DFT results

* C54 TiSi2 (Fddd), -2.4% uniaxial strain along [100]: LDA longest distance from Si to its first shell of neighbours 2.742 Å, mean transverse strain 0.368 %
* Sn₂Si₃Ge₅ (Imm2), -1.5% uniaxial strain along [010]: r²SCAN longest distance from Si to its first shell of neighbours 2.443 Å, mean transverse strain 0.294 %
* Sn₉Si₃O₁₆ (C222), +1.5% biaxial strain in the (001) plane: r²SCAN longest distance from Si to its first shell of neighbours 1.869 Å, strain normal to the (001) plane -0.532 %
* TiSi (Cmmm), +2% biaxial strain in the (100) plane: PBEsol longest distance from Si to its first shell of neighbours 2.851 Å, strain normal to the (100) plane -1.994 %
* Ni₂CoRuSi₈ (P2/m), -2% biaxial strain in the (001) plane: LDA longest distance from Si to its first shell of neighbours 2.937 Å, strain normal to the (001) plane 1.883 %
* Pt5RuGe2Si (Pm), -1% biaxial strain in the (100) plane: PBE longest distance from Si to its first shell of neighbours 2.577 Å, strain normal to the (100) plane 1.525 %
* MoTiSi₄ (Amm2), -0.8% uniaxial strain along [100]: PBEsol longest distance from Si to its first shell of neighbours 2.793 Å, mean transverse strain 0.406 %
* SiGe (Pm), -1.6% uniaxial strain along [010]: PBE longest distance from Si to its first shell of neighbours 2.449 Å, mean transverse strain 0.287 %
* TaTi3Si3Ge (Pmm2), -2.4% biaxial strain in the (001) plane: PBEsol longest distance from Si to its first shell of neighbours 2.948 Å, strain normal to the (001) plane 2.577 %
* WGeSi (Cmmm), -2.4% biaxial strain in the (001) plane: PBE longest distance from Si to its first shell of neighbours 2.704 Å, strain normal to the (001) plane 0.879 %
* Ni₄GeSi₃ (Pm), +1.6% biaxial strain in the (001) plane: PBE longest distance from Si to its first shell of neighbours 2.791 Å, strain normal to the (001) plane -1.690 %
* Ge₅Si (Imm2): r²SCAN longest distance from Si to its first shell of neighbours 2.414 Å